compound, system, functional, remark, CBM depth below vacuum [eV]
SnGeSe2, "sheet, -1% uniaxial strain along a shortest lattice vector", DFT (LDA), doubtful, 3.90
SnTe2Zn, sheet, DFT (PBE), doubtful, 4.57
HgCl2, sheet, DFT (LDA), -, 4.69
BiSbTe3, sheet, RPBE+D3, -, 4.29
cadmium oxide, "sheet, under an in-plane biaxial strain of -2.4%", PBE+D3(BJ), -, 3.51
GeSb2Se4, sheet, rev-vdW-DF2, doubtful, 5.74
molybdenum trichloride, "sheet, under an in-plane biaxial strain of +3.6%", HSE06@PBE, doubtful, 4.84
S4SnZr, sheet, DFT (PBE), -, 6.21